Calculated properties

- rock-salt CsCl (space group Fm-3m), at 4 GPa: GW (G0W0 from PBE) theoretical VBM–CBM gap 7.65 eV [experiment: CsCl (CsCl type, Pm-3m) at ambient pressure: band gap = 8.3 eV (mostly low-temperature values)]
- SnSi₅ (space group P3m1, no. 156): LDA (remark: without LO-TO splitting) ω_max(Γ) 494 1/cm